According to HSE06 on r2SCAN geometries, substitutional O on the N site at a perfect basal ⟨a⟩ screw dislocation in GaN (gallium nitride) (P6_3mc, no. 186) (Burgers vector 1/3⟨11-20⟩, line along ⟨11-20⟩, core structure: shuffle set, in the middle of a six-membered ring, one defect per 12.7 Å of line) (remark: the same calculation in r2SCAN missed its lab check in Si) has a binding energy to the dislocation (positive = attractive) at a Fermi level 0.16 eV above the VBM of 0.66 eV and a binding energy to the dislocation (positive = attractive) at a Fermi level 2.98 eV above the VBM of 0.66 eV.